Computed values

formula, case, method, remark, ¹⁷O quadrupole coupling constant [MHz]
m-hafnia, "pair made of barium at the hafnium position and an oxygen monovacancy (Ba_Hf–V_O), charge -1, spin 1/2, on the O site with 3 Hf at a mean 2.08 Å, about C1 symmetry, nucleus: O with 4 Hf at 2.07 to 2.25 Å, 5.52 Å from the atom with the most spin", PBEsol on HSE06 geometries, "the sign means little, as η is near 1", 0.80